First-principles data

Nb3MoS8 (space group Pm) was studied in isotropic Eliashberg theory in r²SCAN, where its superconducting temperature by isotropic Eliashberg theory equals 16.6 K. Within isotropic Eliashberg theory in r²SCAN, hexagonal CsSrHg4 intermetallic (space group P6/mmm, #191) is found to have a superconducting temperature by isotropic Eliashberg theory of 0.7 K. Within isotropic Eliashberg theory in r²SCAN, orthorhombic Ti3ZnN (titanium zinc nitride) (space group Cmcm, #63) is found to have a superconducting temperature by isotropic Eliashberg theory of 0.3 K. cubic YMgCu4 intermetallic (space group F-43m, #216) was studied in isotropic Eliashberg theory in r²SCAN, where its superconducting temperature by isotropic Eliashberg theory equals 0.0 K. Ca2Ag5 (space group Ibam) was studied in isotropic Eliashberg theory in r²SCAN, where its superconducting temperature by isotropic Eliashberg theory equals 0.0 K. orthorhombic Y2NiIn2Sn4 intermetallic (space group Cmmm, #65) was studied in isotropic Eliashberg theory in r²SCAN, where its superconducting temperature by isotropic Eliashberg theory equals 0.2 K. hexagonal MgZr3C2 (magnesium zirconium carbide) (space group P6_3/mmc, #194) was studied in isotropic Eliashberg theory in r²SCAN, where its superconducting temperature by isotropic Eliashberg theory equals 0.0 K. tetragonal Nd2MgGe2 (neodymium magnesium germanide) (space group P4/mbm, #127) was studied in isotropic Eliashberg theory in r²SCAN, where its superconducting temperature by isotropic Eliashberg theory equals 0.0 K. NiAs-type SnCu (space group P6_3/mmc, #194) was studied in isotropic Eliashberg theory in r²SCAN, where its superconducting temperature by isotropic Eliashberg theory equals 0.0 K. As measured, SnCu (amorphous, metallic glass) has a superconducting temperature of 3 K. monoclinic La5Ru2 intermetallic (space group C2/c, #15) was studied in isotropic Eliashberg theory in r²SCAN, where its superconducting temperature by isotropic Eliashberg theory equals 3.8 K. orthorhombic Sr3Cu2Si3 (strontium copper silicide) (space group Cmcm, #63) was studied in isotropic Eliashberg theory in r²SCAN, where its superconducting temperature by isotropic Eliashberg theory equals 0.4 K. tetragonal NiZnGa intermetallic (space group P4_2/mmc, #131) was studied in isotropic Eliashberg theory in PBEsol, where its superconducting temperature by isotropic Eliashberg theory equals 0.0 K.